Y4GaSbTe2 [P2/m] | r²SCAN+rVV10 | ε″ (interband, 0.5 eV) 32 | ε″ (interband, 0.75 eV) 22 | ε″ (interband, 1 eV) 16 | ε″ (interband, 1.25 eV) 13 | ε″ (interband, 1.5 eV) 11 | ε″ (interband, 2 eV) 8.0
RbBBr3 [Pnnm] | r²SCAN+rVV10 | electron band mass 0.56 mₑ
zinc monosulfide [R3m] | r2SCAN meta-GGA | bulk modulus 78 GPa [expt.: ZnS (4-coordinated): bulk modulus 75 GPa]
Ac2H2TeSe [P-3m1] | r2SCAN meta-GGA | heat of formation -1.62 eV/atom